Cs3In3P4O16 [C2/c]; r2SCAN; modulus of rigidity 28.3 GPa; Young's modulus of elasticity 73.2 GPa; Poisson's ratio 0.29; volumetric mass density 4.48 g cm⁻³; B 58.1 GPa; elastic anisotropy index Aᵁ 0.42
Cu2Pd5Ni [Pbam]; r2SCAN; unsigned quadrupole coupling constant (QCC) of Cu 3.55 MHz; highest NQR transition frequency for Cu 1.87 MHz